Sr$_{3}$Cu$_{4}$Zn$_{4}$ (#12), no spin | r2SCAN meta-GGA | enthalpy of formation -0.11 eV atom⁻¹
Y$_{3}$As$_{2}$Se (#71) | anisotropic Eliashberg theory in r2SCAN | anisotropic Eliashberg T$_{c}$ (r2SCAN, with any spin-orbit correction) 0.0 K